Computed values

* entrance-channel complex of the gas-phase Ni(CH2CHCH2)2 + Al(CH3)3 → Ni(CH2CHCH2)(CH3) + Al(CH2CHCH2)(CH3)2 exchange reaction, S = 0: ωB97X-D3(BJ) Al-C bond distance (bond that forms during the reaction) 3.15 Å, Mayer bond index of the Al-C bond that the reaction creates 0.06
* gas-phase reaction Al(CH3CH(CH3)O)(CH3)2 + Si(NH2)(OSiH3)3 → Al(NHSi(OSiH3)3)(CH3CH(CH3)O)(CH3) + CH4, second reactant: a molecular model of an amino group on oxide; surface modeled: silicon oxynitride: ωB97X-D3(BJ) d(Al-C) for the reacting bond of reactant 1 1.95 Å, MBO of the reacting Al–C bond in reactant 1 1.08, Hirshfeld stockholder charge of the first reactant's aluminum atom 0.61 e, r(H-N) for the reacting bond of reactant 2 1.01 Å, Mayer bond order of the second reactant's reacting hydrogen–nitrogen bond 0.93
* gaseous Al(iPr)Cl2⁺, doublet, cation of: dichloro(isopropyl)aluminium: ωB97X-D3(BJ) distance between the central Al atom and a coordinating C atom 2.133 Å, distance between the central Al atom and a coordinating Cl atom 2.031 Å, angle between the Al–C and Al–Cl bonds 111 degrees, angle Cl-Al-Cl 138 degrees
* gaseous AlMe2(NC4H8), NC4H8: pyrrolidino: PBE0-D3(BJ) Al-C bond length (central atom to ligand) 1.955 Å, Al-N bond length (central atom to ligand) 1.777 Å, central Al atomic charge from intrinsic atomic orbitals 1.14 e, atoms-in-molecules (AIM) charge of the central Al atom 2.33 e
* reactant complex of the gas-phase ligand exchange Ni(CH2CHCH2)Cp + Al(CH3)3 → Ni(CH3)Cp + Al(CH2CHCH2)(CH3)2, S = 0: ωB97X-D3(BJ) Al-C bond distance (bond that forms during the reaction) 3.43 Å, Mayer bond index of the Al-C bond that the reaction creates 0.00
* gaseous AlMeCl2(PH3): PBE0-D3(BJ) Al-C bond length (central atom to ligand) 1.939 Å, Al-Cl bond length (central atom to ligand) 2.130 Å, Al-P bond length (central atom to ligand) 2.517 Å, central Al atomic charge from intrinsic atomic orbitals 0.91 e, atoms-in-molecules (AIM) charge of the central Al atom 2.36 e
* the transition state of the gas-phase silylation AlH(CH3)2 + SiH2Cl2 → AlH(SiHCl2)(CH3) + CH4, singlet path: ωB97X-D3(BJ) length of the Al-C bond being cleaved 2.10 Å, Mayer bond order of the breaking Al–C bond 0.68, length of the H-Si bond being cleaved 1.83 Å, Mayer bond order of the breaking H–Si bond 0.40, Al···Si separation in the nascent bond 2.63 Å, Mayer bond order of the forming Al-Si bond 0.39
* the product complex of the gas-phase ligand exchange Al(C2H5)3 + Al(CH3)3 → Al(C2H5)2(CH3) + Al(C2H5)(CH3)2, singlet: ωB97X-D3(BJ) Al–C bond length (longer bond formed by the reaction) 2.12 Å, Mayer bond order of the longer Al-C bond formed in the reaction 0.60
* gaseous AlMe2⁻, singlet, anion of: dimethylaluminium: ωB97X-D3(BJ) distance between the central Al atom and a coordinating C atom 2.049 Å, angle C-Al-C 97 degrees
* product-side complex on the gas-phase ligand-exchange pathway from Al(CH3)3 + Si2H6 to AlH(CH3)2 + CH3SiH2SiH3, S = 0: ωB97X-D3(BJ) Al-C bond length (bond that breaks during the reaction) 3.63 Å, Al-C MBO (bond broken on reaction) 0.00, Si-H bond length (bond that breaks during the reaction) 2.80 Å, Si-H MBO (bond broken on reaction) 0.02, Al-H bond distance (bond that forms during the reaction) 1.61 Å, Mayer bond index of the Al-H bond that the reaction creates 0.87
* reaction intermediate of Rh(CH2CHCH2)(CO)2 + Al(CH3)3 → Rh(CH3)(CO)2 + Al(CH2CHCH2)(CH3)2 (ligand exchange, gas phase), spin multiplicity 1, containing both the breaking and the forming bonds: ωB97X-D3(BJ) Al-C bond distance (bond that forms during the reaction) 2.07 Å, Mayer bond index of the Al-C bond that the reaction creates 0.84
* transition state of the gas-phase ligand exchange Pt(CH3)2(cod) + AlH3 → PtH(CH3)(cod) + AlH2(CH3), singlet path, step 1 of 2; cod: 1,5-cyclooctadiene: ωB97X-D3(BJ) Al-C bond distance (bond that forms during the reaction) 2.33 Å, Mayer bond index of the Al-C bond that the reaction creates 0.37
* transition state of the gas-phase ligand exchange Pt(CH3)2(cod) + AlCl3 → Pt(CH3)(cod)Cl + Al(CH3)Cl2, singlet path; cod: 1,5-cyclooctadiene: ωB97X-D3(BJ) Al···C separation in the nascent bond 1.97 Å, Mayer bond order of the forming Al-C bond 0.93
* transition state of the gas-phase ligand exchange Ir(MeCp)(cod) + Al(CH3)3 → Ir(CH3)(cod) + Al(MeCp)(CH3)2, singlet path; cod: 1,5-cyclooctadiene: ωB97X-D3(BJ) Al···C separation in the nascent bond 3.06 Å, Mayer bond order of the forming Al-C bond 0.10
* gaseous AlMe2Br: PBE0-D3(BJ) Al-C bond length (central atom to ligand) 1.942 Å, Al-Br bond length (central atom to ligand) 2.271 Å, central Al atomic charge from intrinsic atomic orbitals 1.07 e, atoms-in-molecules (AIM) charge of the central Al atom 2.29 e
* gas-phase reaction Al(CH3)3 + SiH3OSiOSiH3 → Al(Si(CH3)(OSiH3)2)(CH3)2, second reactant: a molecular model of a twofold Si, which is a silylene; surface modeled: silica: ωB97X-D3(BJ) d(Al-C) for the reacting bond of reactant 1 1.96 Å, MBO of the reacting Al–C bond in reactant 1 1.05, Hirshfeld stockholder charge of the first reactant's aluminum atom 0.59 e